Hf2Zr4TiVN4 (space group Imm2)
functional: N12
heat of formation: -1.15 eV/atom

La3ZnCd2 (space group P4/mmm, #123)
functional: DFT-PBEsol
atomic volume: 27.5 Å3/atom

FrCsAt2 (space group P4/mmm, #123)
functional: r²SCAN+rVV10+SOC
heat of formation: -1.48 eV/atom

CaNi3Al2 (space group P6/mmm, #191)
functional: DFT-r2SCAN
remark: doubtful
density of states within about 0.2 eV of the Fermi energy: 0.379 states/eV per atom

Pb4CdSnSe6 (space group P-3m1)
functional: N12
calculated energy band gap: 0.27 eV

Ba6InGaO10 (space group I-42m, #121), ε_biax = +3% in the (001) plane
functional: DFT-PBEsol
density of states within about 0.4 eV of the Fermi energy: 1.095 states/eV per atom
strain energy: 9.490 meV/atom
half-trace of the in-plane stress tensor (compression negative): 2.699 GPa

Mg2SSe (space group R-3m)
functional: DFT-HSE06
calculated E_g^dir: 3.740 eV

Cd5S2Se2Te (space group Imm2)
functional: DFT-PBEsol
heat of formation: -0.54 eV/atom

LaRhF6 (space group R-3, #148), in the YRhF6 lattice
functional: DFT-HSE06
calculated energy band gap: 4.57 eV

KNa2TlBr2Cl2 (space group P2/m, #10)
functional: PBEsol+D3
largest normal-mode wavenumber at the simulation cell's Brillouin-zone center: 206.3 cm^-1
KNa2TlCl4–KNa2TlBr4 mixing energy (P2/m endmembers as reference): 11.88 meV/atom

In5P4As (space group Imm2, #44)
functional: GFN1-xTB (tight binding)
isotropic shear modulus μ (Hill approximation): 22.87 GPa
E_VRH: 61.36 GPa
ν_H: 0.342
calculated Vickers hardness (empirical relation): 3.454 GPa
polycrystalline longitudinal sound velocity: 4.459 km s⁻¹
isotropic aggregate V_S: 2.188 km s⁻¹

CuRh2Pt (space group I-4m2, #119)
functional: DFT-PBEsol
atomic volume: 13.4 Å3/atom

hcp Ni (space group P63/mmc), +3% shear strain between [1-100] and [11-20]
functional: ADP (force field)
lowest optical phonon frequency at Γ (imaginary shown as negative): 136.2 cm^-1

Rb2NbF4 (space group I4/mmm, #139), in the Cs2NbF4 lattice
functional: DFT (LDA)
calculated energy band gap: 0.00 eV

SrAu2In (space group R-3m, #166)
functional: SevenNet-0 (machine-learned potential)
isotropic shear modulus μ (Hill approximation): 14.55 GPa
E_VRH: 39.74 GPa
second-order elastic constant C11: 85.93 GPa
second-order elastic constant C12: 51.99 GPa
second-order elastic constant C13: 38.25 GPa
second-order elastic constant C33: 48.33 GPa

Cu2ZrSeS2 (space group Cm)
functional: DFT-HSE06
average distance from S to its 4 nearest neighbors: 2.436 Å
average distance from Se to its 4 nearest neighbors: 2.565 Å

Ge5S4Te (space group R-3m, #166)
functional: DFT-PBEsol
B_0: 68 GPa

CsMgRhCl6 (space group P312, #149)
functional: DFT-r2SCAN
atomic volume: 30.2 Å3/atom

CrPtS2 (space group R-3m, #166)
functional: DFT-PBEsol
polycrystalline longitudinal sound velocity: 5.239 km s⁻¹
isotropic aggregate V_S: 2.857 km s⁻¹
θ_D from the mean sound velocity: 389.9 K

chalcopyrite ZnSiAs2, at 1.5 GPa
functional: evGW0@PBEsol
calculated E_g^dir: 1.411 eV
measured: ZnSiAs2 (chalcopyrite, I-42d) at ambient pressure: smallest direct gap = 2.13 eV (300 K, A transition, pseudodirect material)

Mg2GeZn2O5 (space group R3m, #160)
functional: DFT (LDA)
heat of formation: -2.00 eV/atom

PdPbS4 (space group C2/m, #12), in the PdSnS4 lattice
functional: rVV10
remark: without LO-TO splitting
ω_max(Γ): 305 cm^-1

Ti3C2 (space group C2/m, #12)
functional: PET-MAD-S 1.6 (machine-learned potential)
atomic volume: 12.2 Å3/atom

Ta2AgAl5 (space group P4/mmm)
functional: DFT (LDA)
density of states within about 0.2 eV of the Fermi energy: 0.586 states/eV per atom